DFT results

Within HLE16, tetragonal Be₂ZnHgS₄ in P4̄2m, #111 is found to have a hole effective mass (harmonic mean over directions) of 0.566 m_0.
Within r2SCAN meta-GGA, hexagonal CsZnP in P6₃/mmc, #194 is found to have a volume of 28.3 Å^3/atom.
orthorhombic Ba₄LiAg₃P₄ in Imm2, #44 was studied in MACE-MPA-0 (machine-learned potential), where its v_t (polycrystal) equals 2.374 km s⁻¹ and its Debye temperature Θ_D from the average sound velocity equals 264.5 K.
orthorhombic FeAs₂O in Pmc2₁, #26 (-3.6% uniaxial strain along [100]) was studied in rVV10, where its total magnetic moment per atom equals 0.00 μB per atom.
Within r2SCAN meta-GGA, tetragonal NaMg₂AlSe₄ in I4̄2m, #121 is found to have a volume of 26.3 Å^3/atom.
Cr2IrAu5 in I4/mmm was studied in PBEsol+SOC, where its total magnetic moment per atom equals 0.99 μB per atom.
Within vdW-DF-cx, trigonal Zr₂S in P3̄m1, #164 is found to have an E_form of -1.28 eV atom⁻¹.
MgZr3 in Pmm2 was studied in r2SCAN meta-GGA (remark: doubtful: the average over energy may be far from the value at the Fermi level itself, and can even change the other way), where its electronic DOS in a window of about ±0.2 eV centered on the Fermi energy equals 1.051 states/eV per atom.